Simulation summary

MS1 run on FrK2Hg3Sb2 (R-3m, no. 166) finished: density of states N(E) averaged over approximately E_F ± 0.2 eV = 0.927 states/eV per atom
r2SCAN run on Ta4MoRuC2N4 (Cm, no. 8), +0.5% equibiaxial strain in (001) finished: longest center-to-vertex distance in the Ru coordination polyhedron = 2.548 Å, out-of-plane strain normal to (001) = -0.417 %
LAK run on YMn2B6 (Immm, no. 71) finished: net spin moment = 0.5 Bohr magnetons per atom
HSE06 run on Cd5Mg2Se2Te5 (R3m, no. 160) (remark: doubtful: it includes the strain energy of another functional's geometry) finished: formation enthalpy = -0.8 eV atom⁻¹
PBEsol run on Be4FeSi (F-43m, no. 216) (remark: without LO-TO splitting) finished: ω_max(Γ) = 953 cm⁻¹
PBEsol run on SrMnSn (P4/nmm), at 1 GPa finished: max. atomic spin moment m_s = 3.583 μB
PBEsol run on Ag7Ga (Pmmm, no. 47) finished: Debye temperature (elastic) = 201.9 K
vdW-DF-cx run on KFeF6 (R-3) finished: net spin moment = 0.4 Bohr magnetons per atom
PET-MAD-S 1.6+D3(BJ) (machine-learned potential) run on SrCuSBr (P4/nmm, no. 129) finished: c11 = 33.58 GPa, c12 = 54.40 GPa, c13 = 27.49 GPa, c33 = 74.01 GPa, c44 = -8.11 GPa
MS-PBEl run on hexagonal tungsten trioxide (P6/mmm, no. 191), +2% biaxial (11-20) strain at constant perpendicular cell length (remark: doubtful) finished: hole conductivity effective mass (directional harmonic mean) = 1.927 m_0
HSE03 run on BaNiPb2 (Cmcm, no. 63) finished: average volume per atom = 28 Å3/atom
MACE-MPA-0 (machine-learned potential) run on manganese aluminum (P4/mmm, no. 123), -1.5% [001] uniaxial strain finished: average volume per atom = 13 Å3/atom
HSE06 run on Sr2Ta2O7 (Cmc21), +1.5% uniaxial strain along [010], other dimensions held finished: calculated electronic band gap = 4.4 eV; vs expt.: unstrained Sr2Ta2O7 (Cmcm): band gap = 4.5 eV
r2SCAN run on strontium zirconium selenide (Pnma, no. 62), +0.5% [001] uniaxial strain finished: longest center-to-vertex distance in the Sr coordination polyhedron = 3.483 Å, mean ε_trans = -0.171 %
GW (G0W0 from r2SCAN) run on Mg3ZnPb2S4Se2 (P1, no. 1) finished: calculated minimum direct band gap = 2.952 eV
MACE-MPA-0 (machine-learned potential) run on CoIr2Pd2 (I4/mmm, no. 139) finished: c44 = 130.9 GPa, ν_VRH = 0.309, longitudinal sound velocity v_l (polycrystalline) = 5.025 km s⁻¹, aggregate shear-wave velocity V_S = 2.644 km s⁻¹, Debye temperature (elastic) = 364.4 K